First-principles data

compound	symmetry	functional	magnetization M [μB/atom]
monoclinic PbHSeBr	C2/m	optB86b-vdW	0.0